DFT results

Within PBEsol, Si: the Si(001) surface with 1 Al and 3 H added, structure 28f723 is found to have a total energy change from the initial state of -1.73 eV.